Calculated properties

1. hydroxyl-covered (-111) face of monoclinic-phase HfO2 with 2.3 singly coordinated and 2.3 bridging OH species per nm², reaction Ru(dmbd)(CO)3 → Ru(dmbd)(CO)2* + CO (Ru(dmbd)(CO)3 = tricarbonyl(2,3-dimethylbutadiene)ruthenium), cell footprint 1.31 nm²: optB88-vdW//r2SCAN+rVV10 (remark: r2SCAN+rVV10 missed its lab check on barriers) energy barrier with respect to the adsorbed state 1.44 eV, transition-state energy relative to the separated reactants 0.36 eV